DFT results

When an In atom (bonded to 6 O; 3.96 Å from the defect) at interstitial H (charge +1; as a hydroxyl; nearest metals In at 2.6 Å, In at 2.6 Å, Zn at 2.8 Å, Ga at 3.0 Å and Ga at 3.0 Å) in low-density a-InGaZnO4 (ρ = 5.53 g/cm³) is calculated with DFT-r2SCAN (remark: such values missed their lab check, which had only other elements; a learned potential made the glass), the ¹¹⁵In NMR quadrupolar coupling parameter C_Q is -161 MHz and the EFG asymmetry parameter η is 0.48.